With DFT-PBE, we obtain for Cu4TiSe4 (P-42m) a net magnetic moment μ of 0.00 μ_B/atom. With DFT-PBE, we obtain for LaNi2Sn2 (No. 129) a V/N of 20.7 Å³ per atom. Calculations on TiTaCo4Al2 (No. 166) with DFT (r2SCAN) yield a formation energy ΔE_cp relative to the most competing phases of 7 meV atom⁻¹ and a total DOS at the Fermi energy of 0.36 per eV per atom. With DFT-PBE, we obtain for anti-Ruddlesden-Popper Ca4Sb2O an enthalpy of formation of -1.64 eV/atom. With DFT (r2SCAN), we obtain for LiOsSi (No. 129) a V/N of 17.2 Å³ per atom. Calculations on Hf3Zr3N (No. 148) with DFT-PBEsol yield a V/N of 19.5 Å³ per atom. With DFT (r2SCAN), we obtain for La2Cu2O5 (No. 84) a maximum on-site magnetic moment of 0.56 μ_B, a magnetisation μ_0M of 0.00 T and a lowest energy among non-FM spin configurations, referenced to FM of -31 meV per magnetic atom. With r²SCAN+U, we obtain for cubic double perovskite Sr2CrTaO6 a V/N of 12.3 Å³ per atom. Experimentally, TlCuS2 (I-42d) has a density of 6.32 g/cm³ (chalcopyrite). With DFT-PBE, we obtain for chalcopyrite TlCuS2 (I-42d) a ρ_calc of 5.98 g/cm³, a formation energy ΔE_cp relative to the most competing phases of 2 meV atom⁻¹, a cohesive energy of 3.14 eV/atom and a total DOS at the Fermi energy of 0.04 per eV per atom. With r²SCAN+U, we obtain for K4Mn3F11 (No. 6) a calculated energy gap of 1.70 eV. Calculations on KNaIn2Te4 (No. 97) with DFT-PBEsol yield an enthalpy of formation of -0.61 eV/atom. With r²SCAN+U, we obtain for Na2Al2Ti2O7 (P1) a net magnetic moment μ of 0.15 μ_B/atom.